compound & symmetry & case & method & enthalpy of formation [eV/atom] & expt. \\
\hline
tetragonal HfTiMnC & P4mm & - & r²SCAN & -0.57 & - \\
triclinic GeTaWS$_{7}$ & P1 & - & r2SCAN+rVV10 & -0.70 & - \\
monoclinic ScS$_{2}$ & C2/m & - & r2SCAN+rVV10 & -1.78 & - \\
tetragonal yttrium(III) oxide & I-42d & - & r²SCAN & -3.73 & Y2O3 (Ia-3): formation enthalpy -1905.3 kJ/mol (298 K) \\
triclinic Ni$_{2}$TeS & P1 & - & r2SCAN+rVV10 & -0.35 & - \\
rhombohedral ScZrPt$_{6}$ & R-3m & - & r²SCAN & -1.13 & - \\
monoclinic CaNiSnN$_{2}$ & P2$_{1}$/m & - & r²SCAN & -0.42 & - \\
triclinic Cu$_{2}$Hg$_{2}$O$_{5}$ & P-1 & - & r2SCAN+rVV10 & -0.49 & - \\
monoclinic Cu$_{2}$Ge$_{3}$O$_{8}$ & C2/m & - & r2SCAN+U & -1.52 & - \\
orthorhombic WTcSi & Pnma & - & r²SCAN & -0.14 & - \\
monoclinic La$_{2}$MgSnTe$_{6}$ & P2$_{1}$/c & - & r2SCAN+rVV10 & -1.22 & - \\
B19 WIr & - & - & r²SCAN & -0.30 & - \\
trigonal bismuth trioxide & P3 & nonmagnetic calculation & r²SCAN & -0.97 & Bi2O3 (P21/c): formation enthalpy -1.175 eV/atom \\
monoclinic CoRuBO$_{5}$ & C2/c & - & r2SCAN+U & -1.61 & - \\
tetragonal HgIn$_{2}$SnAs$_{4}$ & I-42m & - & r2SCAN+rVV10 & -0.20 & - \\
tetragonal Ta$_{4}$Si & P4/mbm & - & r²SCAN & -0.29 & - \\
Cu4SnTe4 & P63mc & - & r2SCAN+rVV10 & -0.08 & - \\
rhombohedral Pd$_{3}$B$_{7}$O$_{13}$Br & R3 & - & r²SCAN & -1.97 & - \\
triclinic Ag$_{4}$MnO$_{3}$S & P1 & - & r2SCAN+rVV10 & -0.89 & - \\
rhombohedral K$_{4}$ScTi$_{3}$Te$_{8}$ & R-3m & - & r²SCAN & -1.15 & - \\
Ti2Ga2N & R-3m & - & r²SCAN & -1.03 & - \\
tetragonal Mo$_{3}$Bi & P4/nmm & - & r2SCAN+rVV10 & 0.04 & - \\
orthorhombic Cs$_{3}$NaGe$_{4}$ & Pnma & - & HSE06 & -0.21 & - \\
NiCu2GeAs3 & P-1 & no spin & r2SCAN+rVV10 & -0.06 & - \\